{"compound": "clean Si(001)-2×1, strained by −3.0% in its plane", "system": "neutral Te atom on Si's site, 2.22 nm² cell", "method": "r²SCAN+rVV10", "remark": "includes a rearrangement of the surface", "average Te-host bond distance d_avg (surface atomic layer) [Å]": 2.64, "mean Te–host bond distance at a third-layer site beneath a dimer row [Å]": 2.58, "average Te–host bond length, fourth atomic layer, beneath a dimer row [Å]": 2.76}